## HfTaW2C4 (space group Cmmm)
WC results
electronic density of states near the Fermi level (within about 0.2 eV): 0.359 states/eV per atom

## Ga₂InTi₃ (space group No. 123)
HISS results
electronic density of states near the Fermi level (within about 0.2 eV): 0.365 states/eV per atom

## SnSi₃ (space group No. 187), constrained to the GeSi₃ lattice
LDA+SOC results
electronic density of states near the Fermi level (within about 0.2 eV): 0.129 states/eV per atom

## Au2AgZn (space group P4/mmm), at 8 GPa
WC results
electronic density of states near the Fermi level (within about 0.2 eV): 0.262 states/eV per atom
mean Fermi velocity ⟨v_F⟩: 12.05 10⁵ m/s

## Al₄Ag (space group No. 187)
hybrid DFT (HSE06) results
electronic density of states near the Fermi level (within about 0.2 eV): 0.310 states/eV per atom

## AlNi₂Co (space group No. 166), constrained to the CoNi₂Cu lattice
rev-vdW-DF2 results
electronic density of states near the Fermi level (within about 0.2 eV): 0.950 states/eV per atom
mean Fermi velocity ⟨v_F⟩: 2.942 10⁵ m/s
spin polarization near the Fermi level: -45.31 %
highest spin magnetic moment among all atomic sites: 1.554 μ_B

## CuIrRuNb (space group No. 47)
HSEsol results
electronic density of states near the Fermi level (within about 0.2 eV): 0.643 states/eV per atom
mean Fermi velocity ⟨v_F⟩: 3.863 10⁵ m/s
G_Hill: 118.3 GPa
Hill-averaged Young's modulus: 312.1 GPa
Hill-averaged Poisson ratio: 0.319
polycrystalline P-wave velocity: 5.717 km s⁻¹

## PtRh₂Ru (space group No. 119)
hybrid DFT (HSE06) results
electronic density of states near the Fermi level (within about 0.2 eV): 0.883 states/eV per atom
mean Fermi velocity ⟨v_F⟩: 5.837 10⁵ m/s
G_Hill: 180.6 GPa
Hill-averaged Young's modulus: 453.3 GPa
elastic stiffness c11: 497.3 GPa
elastic stiffness c12: 214.8 GPa

## InTeS (space group No. 63), at 3 gigapascals
DFT-PBEsol results
remark: doubtful: the k-mesh, or the interpolation on it, may be too coarse
electronic density of states near the Fermi level (within about 0.2 eV): 0.203 states/eV per atom

## CoNiO₂ (space group No. 166), constrained to the PtCoO₂ lattice
r2SCAN+rVV10 results
electronic density of states near the Fermi level (within about 0.2 eV): 0.592 states/eV per atom
mean Fermi velocity ⟨v_F⟩: 1.712 10⁵ m/s
spin polarization near the Fermi level: -58.67 %
highest spin magnetic moment among all atomic sites: 1.059 μ_B

## Ni₄PtMn (space group No. 65), uniaxial [100] strain of +0.75%
r2SCAN+rVV10 results
electronic density of states near the Fermi level (within about 0.2 eV): 0.723 states/eV per atom
spin polarization near the Fermi level: -49.82 %
highest spin magnetic moment among all atomic sites: 3.803 μ_B

## rhombohedral perovskite CuLaO₃
WC results
electronic density of states near the Fermi level (within about 0.2 eV): 0.278 states/eV per atom

## RhMnF₆ (space group No. 148), constrained to the CoRhF₆ lattice
DFT-PBEsol results
electronic density of states near the Fermi level (within about 0.2 eV): 0.641 states/eV per atom
spin polarization near the Fermi level: 100 %
highest spin magnetic moment among all atomic sites: 3.324 μ_B

## CdRuPdIn (space group F-43m), on the lattice of MgRuPdIn
DFT-PBEsol results
electronic density of states near the Fermi level (within about 0.2 eV): 0.421 states/eV per atom
mean Fermi velocity ⟨v_F⟩: 5.163 10⁵ m/s

## molybdenum hemicarbide (Mo₂C) (space group No. 166)
hybrid DFT (HSE06) results
electronic density of states near the Fermi level (within about 0.2 eV): 0.381 states/eV per atom
mean Fermi velocity ⟨v_F⟩: 7.063 10⁵ m/s

## HfZrMoRh (space group P4mm), at 3 GPa
hybrid DFT (HSE06) results
electronic density of states near the Fermi level (within about 0.2 eV): 0.611 states/eV per atom
mean Fermi velocity ⟨v_F⟩: 4.310 10⁵ m/s